| Crystal | Space group | Functional | Result |
|---|---|---|---|
| InHf₃C | Pm-3m | r2SCAN | density 12.07 g/cm³; E_coh per atom 6.36 eV/atom; density of states at the Fermi level 0.409 per eV per atom |
| Ag3PTe4 | Pmn21 | r2SCAN+rVV10 | density 6.05 g/cm³; decomposition energy (negative if stable) 83 meV/atom; E_coh per atom 2.85 eV/atom |
| Cs2Ca3I8 | C2/m | r2SCAN+rVV10 | density 3.64 g/cm³; decomposition energy (negative if stable) 48 meV/atom; E_coh per atom 3.32 eV/atom |
| PtCoO₂ | R-3m | r2SCAN+rVV10 | density 11.72 g/cm³; decomposition energy (negative if stable) -124 meV/atom; E_coh per atom 5.32 eV/atom; density of states at the Fermi level 0.10 per eV per atom |